Computed values

r²SCAN+rVV10 gives a short-circuited capacitor of tetragonal P4mm PbTiO3(001) with Ni-terminated NiAl(001) electrodes (N = 16 cation planes, terminations TiO2 (bottom) and PbO (top), NiAl electrodes, CsCl structure, in-plane lattice set by the film, sharp interfaces, single domain, P toward the top interface, planes indexed from the interface that P points away from) (remark: not checked against measurements) an out-of-plane polar cation-anion offset in cation plane 13 of 0.31 Å, an out-of-plane polar cation-anion offset in cation plane 14 of 0.42 Å, an out-of-plane polar cation-anion offset in cation plane 15 of 0.33 Å and an out-of-plane polar cation-anion offset in cation plane 16 of 0.37 Å.